Calculated properties

## thermal ALD of Ni on Ni(111) with an Ni(tmeda)Cl2 half-cycle followed by a B2H6 half-cycle, doses: 10 Pa for 2 s then 100 Pa for 10 s, with 5 s purges, tmeda: tetramethylethylenediamine
a mean-field microkinetic model on RPBE//rev-vdW-DF2 (worse than guessing on published processes) results
remark: this model missed its lab check; the model has no sink for the precursor's carbon, so any that stays limits growth; the precursor may be bound too weakly, as this method favours another spin; saturation is unsure, as dense layers rebuild the surface; self-limited growth, with solid BN favoured
net Ni GPC at 300 °C: 0.72 atoms/nm²

## thermal ALD of NiSi on Ni/Si-terminated NiSi(111) from NiCp2, then SiH4, doses: 10 Pa for 2 s then 100 Pa for 10 s, with 5 s purges
a mean-field microkinetic model on rev-vdW-DF2 (worse than guessing on published processes) results
remark: this model missed its lab check; the model has no sink for the precursor's carbon, so any that stays limits growth; no growth of NiSi, with solid SiC favoured; that may be false, as this functional puts deposition too far uphill
net Ni GPC at 200 °C: 0.00 atoms/nm²
net Si GPC at 200 °C: 0.00 atoms/nm²